Computed values

Compound & Space group & Method & Remark & ΔH$_{mix}$ relative to Sc$_4$Sb$_3$S (Cmmm) and Sc$_4$P$_3$S (Cmmm) [meV/atom] \\
\hline
orthorhombic Sc$_4$SbP$_2$S & Cmmm & LDA & doubtful: it includes the strain energy of another functional's geometry & 49.47 \\